{"compound": "amorphous InGaZnO4", "system": "O atom (bonded to 3 In at 2.09 to 2.18 Å), defect-free, quenched sample 8", "method": "LAK on r²SCAN geometries", "remark": "such values missed their lab check; a learned potential made the glass", "¹⁷O quadrupole coupling constant (C_Q) [MHz]": 4.78}